HfSi<sub>2</sub>(021) on a Cu(110) substrate, lattice match 2 was studied in r2SCAN+rVV10, where its work of separation W<sub>sep</sub> equals 3.00 J/m2, its shortest film–substrate distance equals 2.17 angstrom and its Φ(HfSi<sub>2</sub>) − Φ(Cu) equals 0.362 eV.
MgI2 on MoSeS was studied in r2SCAN+rVV10 with HSE06 band edges (remark: this method failed a lab check: barrier for holes), where its hole barrier from MoSeS into MgI<sub>2</sub> equals 0.480 eV.
Within r2SCAN+rVV10 with HSE06 band edges, the hexagonal BN(0001)/InGaAs<sub>2</sub>(100) [zincblende (110)] heterojunction is found to have a hole barrier from BN into InGaAs<sub>2</sub> of -1.73 eV and an electron barrier from InGaAs<sub>2</sub> into BN of 3.23 eV.
Within r2SCAN+rVV10, YMg(110) on a GaP(110) substrate (remark: this method failed a lab check: work of separation) is found to have a work of separation W<sub>sep</sub> of 2.46 J/m2.